Simulation summary

With SCAN, we obtain for In3AuSb4 (indium gold antimonide) (No. 121) a computed E_gap of 0.00 eV.

With DFT-PBEsol, we obtain for BaGeF4 (No. 123) a me* of 0.56 m₀.

With PET-MAD-S 1.6 (machine-learned potential), we obtain for GeSi11 (No. 156) a minimum optical phonon frequency ω_min at the Γ point (imaginary modes negative) of 62.16 1/cm, a κl,avg (300 K) of 75.06 W/m-K, a κL (⊥ c, 300 K) of 90.81 W/m-K, a lattice thermal conductivity κL along c at 300 K of 43.56 W/m-K and an average lattice thermal conductivity of the isotopically pure crystal at 300 K of 82.69 W/m-K.

With SevenNet-l3i5 (machine-learned potential), we obtain for HgCd3S3Se (No. 6) a formation energy per atom of -0.52 eV/atom.